{"formula": "ScAl2N3", "sg": "Cmc21", "xc": "DFT-r2SCAN", "formation energy [eV per atom]": -1.7}
{"formula": "Sr3MgAs6O18I2", "sg": "P3", "xc": "r2SCAN+rVV10", "formation energy [eV per atom]": -1.9}
{"formula": "RuAl2Sn4 intermetallic", "sg": "C2", "xc": "DFT-r2SCAN", "formation energy [eV per atom]": -0.3}
{"formula": "MgB12H9", "sg": "P-3m1", "xc": "r2SCANh", "formation energy [eV per atom]": -0.3}
{"formula": "Y2PtP2S", "sg": "Pm", "xc": "r2SCAN+rVV10", "formation energy [eV per atom]": -1.6}
{"formula": "Sr4Ni2O7 (strontium nickel oxide)", "sg": "C2/m", "xc": "DFT-r2SCAN", "formation energy [eV per atom]": -2.3}
{"formula": "MgAu3Al5 intermetallic", "sg": "C2/c", "xc": "DFT-r2SCAN", "formation energy [eV per atom]": -0.5}
{"formula": "NiFe2CrO6", "sg": "R3", "xc": "DFT-r2SCAN", "formation energy [eV per atom]": -1.7}